formula & symmetry & case & method & remark & result \\
\hline
H–I bond scission in adsorbed HI to give adatoms on chlorine-precovered Rh(111) (7.0 Cl atoms/nm²) & - & 1.01 nm² cell & harmonic transition-state theory on r2SCAN+rVV10//rev-vdW-DF2 & the same calculation in rev-vdW-DF2 missed its lab check on clean surfaces' barriers; any barrier to entering the layer is left out; the slab's lower magnetic state isn't used & log10 of the reaction probability per collision from the gas (300 °C, if the layer doesn't block it) -0.3 \\
zinc-blende indium monophosphide & #216 & phosphorus-site chlorine (ClP), neutral, Cl relaxed off the site, like an interstitial beside a vacancy & HSE06 (partly with r2SCAN force constants) + T-matrix & not checked against measurements; rough, as an atom is too loosely held to be harmonic & lowest resonant phonon-scattering frequency (sharp or broad, from the scattering phase shifts) 1.1 THz \\
zinc-blende AlAs & F-43m & Re on Al's site & r2SCAN with HSE06 band edges & such peaks were too low in GaN & emission peak if radiative (electron capture at charge +1) 1.11 eV \\
Zn substituting for Al at the coincidence interface of Al-terminated θ-CuAl2(001) with two sheets of graphene & - & one solute atom per 1.08 nm², matched at 3:20 surface cells, rotated by 15°, graphene strained by 3.5% and -0.4% & r2SCAN+rVV10 & the same calculation in r2SCAN missed its lab check; an idealized interface, with no sites tried inside the graphene & Rice-Wang change in the work of separation per solute atom (negative if embrittling) (solute on the CuAl2 fracture surface) -0.01 eV; change in the work of separation per area (solute on the CuAl2 fracture surface) 0.00 J/m² \\
Si on Ti's site in amorphous Ti42Si8N50 & - & mean over sites & PBEsol on r2SCAN geometries & not checked against measurements; a learned potential made the glass; only 2 sites gave a value; sites were chosen for an easy hop of the host's atom & binding energy to a neighbouring Ti vacancy (positive if they attract) 0.72 eV; activation energy of the vacancy hop relative to Ti's own (barrier difference less binding) -0.24 eV \\
non-crystalline In–Ga–Zn oxide with [In]:[Ga]:[Zn] = 1:1:2 & - & Zn atom (bonded to 4 O at 1.88 to 2.07 Å), defect-free, quenched sample 7 & r²SCAN & such values missed their lab check; a learned potential made the glass & quadrupole coupling C_Q of ⁶⁷Zn 21.5 MHz; field-gradient asymmetry η 0.79 \\
HfSiO$_{4}$ (hafnium(IV) silicate) & #141 & silicon–vacancy defect pair (SiHf–VHf), charge -1, spin 1/2, about C1 symmetry, nucleus: O with 1 Si at 1.63 Å and 2 Hf at 2.11 to 2.32 Å, 2.78 Å from the atom with the most spin & PBEsol on HSE06 geometries & - & isotropic ¹⁷O hyperfine coupling a -3.28 MHz; axial ¹⁷O hyperfine coupling b (A∥ = a + 2b) -6.27 MHz; quadrupole coupling eQVzz/h of ¹⁷O 2.59 MHz; net spin on the atom (in its Voronoi cell) 0.038 electrons \\
amorphous In-Ga-Zn oxide (In:Ga:Zn = 2:1:3) & - & H atom (neighbours Ga at 1.65 Å (which has 4 O), In at 2.16 Å (5 O); nearest O at 2.73 and 2.73 Å) at an O vacancy holding one H (charge +1; as H on metal; the missing O was bonded to 2 In, 1 Ga and 1 Zn; nearest metals Ga at 1.7 Å, In at 2.2 Å, In at 2.5 Å, Zn at 2.5 Å and Ga at 3.2 Å) & r²SCAN & such values missed their lab check, which had only other elements; a learned potential made the glass & quadrupole coupling C_Q of ²H 0.059 MHz; field-gradient asymmetry η 0.29 \\
β-Si$_{3}$N$_{4}$(0001) surface with 6.0 OH groups and 6.0 NH groups per nm² & - & etch step (*N)2(*NH)Si(OH) + H2O(g) + H2O(g) → (*N)(*NH)Si(OH)2 + *NH + H2O(g) (H2O breaking the Si-N back bond (to *N), with a second H2O as the proton's relay), 1.50 nm² cell & HSE06-D3(BJ)//r2SCAN+rVV10 & r2SCAN+rVV10 missed its lab check on barriers; the surface is metastable, as it has a lower form & activation barrier (from the adsorbed state) 2.23 eV; transition-state energy (relative to the separated reactants) 1.09 eV; reverse barrier (from an intermediate) 1.05 eV \\
hydroxylated w-ZnO(0001), bridging OH 5.6 nm⁻² & - & etch step *Zn + *OH + HF(g) + HF(g) → *Zn-F + HF(g) + H2O(g) (HF turning OH into H2O, with a second HF as the proton's relay), 1.08 nm² cell & r2SCAN+rVV10 & the polar slab has an unscreened field & change in the cell's outward dipole (after the step, with any gaseous product gone, from the surface before the step) -0.37 e Å \\
wurtzite GaN & P63mc & Mn on Ga's site next to interstitial Li, charge +1, spin 2, about C1 symmetry, nucleus: N with 1 Li at 1.93 Å, 3 Ga at 1.95 to 1.99 Å and 1 Mn at 2.13 Å, 2.13 Å from the atom with the most spin & HSE06 & - & principal ¹⁴N hyperfine value (smallest in size) 4.27 MHz; principal ¹⁴N hyperfine value (middle in size) 4.82 MHz; principal ¹⁴N hyperfine value (largest in size) 6.49 MHz; core-polarization part of the isotropic ¹⁴N hyperfine coupling -0.44 MHz \\
Pca2₁ Hf$_{0.5}$Zr$_{0.5}$O$_{2}$ with 3.12% Ba on cation sites, compensated by vacancies on 1.56% of O sites & - & (111) film at +1% biaxial strain, one quasi-random Zr16Hf15BaO63 cell, uniform polarization reversal with oxygen crossing the cation planes, through Pbcm & r²SCAN & not checked against measurements & switching barrier 159.5 meV per formula unit; energy of the reversed state relative to the start, with the dopants left in place 2.1 meV per formula unit; spontaneous polarization (half the charge switched along c) 67.2 μC/cm² \\
TiAl$_{3}$ (titanium trialuminide) & #139 & one S atom captured by the Al monovacancy, the lowest of the inequivalent Al sites, S next to 4 Ti and 8 Al & PBEsol on rescaled r2SCAN geometries & not checked against measurements & binding energy of interstitial S to the vacancy (positive if they attract, without zero-point energy) 4.55 eV; binding energy of interstitial S to the vacancy (positive if they attract, with zero-point energy from r2SCAN) 4.58 eV \\
[Cd(C$_{2}$H$_{3}$O$_{2}$)(OH)(H$_{2}$O)$_{3}$] in aqueous solution & - & octahedral, singlet, ligand bound by 2 carboxyl O; ligand, in any protonation state: acetate & ωB97M-V/SMD//B3LYP-D4 with 12 explicit outer waters & - & total intrinsic atomic orbital charge on the outer waters -0.04 e \\
m-hafnium(IV) oxide & - & oxygen-site arsenic (AsO), threefold O site, charge +1, As relaxed off the site, like an interstitial beside a vacancy & HSE06 (partly with r2SCAN force constants) + T-matrix & not checked against measurements; the defect's scattering is probably a little low; a charged defect's resonance can depend on the cell's size; the host's anharmonic force constants fit less well than usual & lowest resonant phonon-scattering frequency (sharp or broad, from the scattering phase shifts) 2.1 THz \\
(101) surface of α-cristobalite SiO$_{2}$ with 4.9 Q³ silanols/nm² & - & band of the bend of OH bonded to Si (the higher in wavenumber of 2 such; one mode per cell) at the reacting site before the step In-O-H* + HfCl4 → In-O-HfCl3* + HCl (earlier: InMe3 binds at O-H and loses Me as CH4, then H2O replaces the grafted group's Me with OH, releasing CH4 (twice)), 1.6 nm² cell & GGA-PBEsol & not checked against measurements & infrared intensity (per cell, field normal to the surface) 28 km/mol \\
H-covered AlN(0001) surface with (2×2) periodicity and N adatoms & - & reaction CH3(g) + H* → CH4(g) (abstraction by a radical) at a surface N adatom, 1.00 nm² cell & HSE06-D3(BJ)//r2SCAN+rVV10 & not checked against measurements & reaction energy (from the separated reactants to the separated products) 0.43 eV; reaction energy (from the separated reactants to the adsorbed products, before desorption) 0.32 eV; desorption energy of the gaseous product 0.12 eV \\
β-Ga2O3 & C2/m & Ca on Ga's site next to Ti on Ga's site, charge +1, spin 1/2, on the Ga site with 6 O at a mean 2.00 Å and the Ga site with 6 O at a mean 2.00 Å, about C1 symmetry, nucleus: O with 3 Ga at 1.86 to 1.95 Å, 2.76 Å from the atom with the most spin & HSE06 & - & net p spin on the atom (in its PAW sphere) 0.036 electrons \\
the reaction Cu(hfac)(cod)* → Cu(cod)* + hfac* on Al/Cu-terminated θ-CuAl2(101) & - & cod: 1,5-cyclooctadiene, hfac: hexafluoroacetylacetonate & harmonic transition-state theory on RPBE//rev-vdW-DF2 & it probably has a faster way to split & log10 of the forward rate constant in s⁻¹ (200 °C) 12.5; log10 of the forward rate constant in s⁻¹ (300 °C) 12.6; log10 of the forward rate constant in s⁻¹ (400 °C) 12.8; log10 of the reaction probability per collision from the gas (300 °C) -4.5 \\
amorphous In-Ga-Zn oxide (In:Ga:Zn = 1:4:1) & - & O atom (bonded to 1 In, 1 Ga and 1 Zn; 3.39 Å from the defect) at an O vacancy (charge +2; the missing O was bonded to 3 Ga; nearest metals Ga at 1.7 Å, Ga at 2.3 Å, Ga at 2.3 Å, Ga at 3.4 Å and Ga at 3.6 Å) & LAK on r2SCAN geometries & such values missed their lab check; a learned potential made the glass & quadrupole coupling C_Q of ¹⁷O 4.62 MHz \\
gaseous Si(NEt2)(OMe)2 & - & name: (diethylamido)dimethoxosilicon & G0W0@ωB97X-D3(BJ)//ωB97X-D3(BJ) & not checked against measurements & binding energy of occupied level 25 (counted from the highest, with levels of like energy grouped) 23.0 eV; binding energy of occupied level 26 (counted from the highest, with levels of like energy grouped) 24.3 eV; binding energy of occupied level 27 (counted from the highest, with levels of like energy grouped) 27.7 eV; binding energy of occupied level 28 (counted from the highest, with levels of like energy grouped) 30.8 eV; binding energy of occupied level 29 (counted from the highest, with levels of like energy grouped) 31.3 eV \\
F-modified Mo(110) (3.6 F nm⁻² added to the bare surface) & - & recoil ejection of F from the surface, kick along the outward normal to the F atom, which has 3 F-Mo bonds to the surface and is outermost, 0.84 nm² cell at 0 K, one trajectory after a recoil of 5.69 eV & r2SCAN molecular dynamics & the fragment may still share charge with the slab where its flight was stopped & gain in potential energy (at 7.26 fs) 0.82 eV; gain in potential energy (at 15.44 fs) 2.13 eV; gain in potential energy (at 23.42 fs) 3.05 eV; gain in potential energy (at 34.85 fs) 3.87 eV; gain in potential energy (at 48.52 fs) 4.31 eV; gain in potential energy (at 61.16 fs) 4.49 eV \\
Ge- and Ce-codoped o-Hf$_{0.5}$Zr$_{0.5}$O$_{2}$ (Pca2₁), Ge at 6.25% and Ce at 6.25% of the cation sublattice & - & stress-free, one quasi-random Hf14Zr14Ge2Ce2O64 cell, uniform polarization reversal through the tetragonal structure & HSE06 on r2SCAN+rVV10 geometries & - & calculated band gap (at the transition state) 3.91 eV \\
Ta & Im-3m & Sb on Ta's site at the 1/2⟨111⟩ 71° mixed dislocation, Burgers vector 1/2⟨111⟩, line along ⟨111⟩, glide plane (110), one defect per 8.5 Å of line & GGA-PBEsol & - & distance from Sb to its nearest atom (in the bulk) 2.88 Å; Löwdin charge of Sb (in the bulk) 0.06 e \\
P occupying Si sites at the coincidence-lattice interface of B20-structured CoSi(001) against N-terminated TiN(111) & - & substituting on the most compressed Si site, one solute atom per 1.15 nm², matched at 6:15 surface cells, rotated by 0°, TiN strained by 1.5% and -2.4% & r²SCAN & not checked against measurements; an idealized interface, with no sites tried inside the TiN; r2SCAN probably overstates its magnetism; may not be fully relaxed; the host has moments that may be an artifact; the interface was relaxed in a higher electronic state & segregation energy from a substitutional site in bulk CoSi (negative if bound) -0.09 eV \\
MoSi$_{2}$ (moly disilicide) & #139 & silicon-on-molybdenum-site plus molybdenum monovacancy pair & r²SCAN & this method missed its lab check on diffusion in compounds; a lower path may exist; may not be converged with the cell's size & activation energy of diffusion, formation plus migration (in the basal plane, stoichiometric crystal at 300 °C) 10.42 eV; activation energy of diffusion, formation plus migration (along c, stoichiometric crystal at 300 °C) 12.59 eV \\
NbN (niobium(III) nitride) & #187 & manganese interstitial ($\mathrm{Mn_{i}}$) & RPBE on r2SCAN geometries & not checked against measurements & solution energy (against bulk Mn) 6.56 eV \\
free-standing (10$\bar{1}$1) film of 6 cation layers cut from hexagonal (P-3m1) La$_{2}$O$_{3}$ & - & indexed on a 3.9 × 3.9 × 6.1 Å cell, 2×1 cell, with 3 HF taken up on each face per 55 Å² cell & r2SCAN on r2SCAN+rVV10 geometries & not checked against measurements; sensitive to the arrangement of H & magnitude of the difference between its faces' vacuum levels 0.01 eV \\
second intermediate in the aqueous cleavage of the Si-Ge bond of SiH(GeH$_{3}$)$_{2}$-GeH$_{3}$ (a cluster model of SiGe) by OH⁻ with N(CH$_{3}$)$_{4}$⁺ & - & 3 further explicit waters, etchant at 1 mol/L, its parts already together, associative path; at this point: with the bond broken and a new group on the center & B3LYP-D4/C-PCM & - & Si-Ge distance (bond to the leaving group) 4.334 Å; Si-O distance (new bond) 1.664 Å; angle between the new bond and the bond to the leaving group 41 degrees \\
V_O defect in the interface region of a-HfO$_{2}$ on a-In$_{2}$O$_{3}$ & - & 4.1 Å into the amorphous HfO2 from interface 1, at a site bonded to 4 Hf, Fermi level at the VBM of amorphous In2O3, against O2 molecules & r²SCAN & one site in one model; not checked against measurements & formation energy (charge 0) 6.43 eV \\
CoSi2 & Fm-3m & Ga on Co's site, rich limits set by the pure elements or spontaneous vacancies, ignoring other compounds & PBEsol on r2SCAN geometries & not checked against measurements & solution energy (Co-rich, Ga from bulk Ga) 2.33 eV; solution energy (Si-rich, Ga from bulk Ga) 0.60 eV \\
pristine Ru(0001) & - & band of the umbrella of CH3 bonded to Si (one mode per cell) at the reacting site after the step SiHMe3 → SiMe3* + H*, 1.0 nm² cell & GGA-PBEsol & such values missed their lab check in r2SCAN+rVV10; the product may have lower forms & harmonic wavenumber 1180 cm-1 \\